CoSb3 [Im-3]
functional: HSEsol
incompressibility: 103 GPa
expt.: bulk modulus 93 GPa (skutterudite)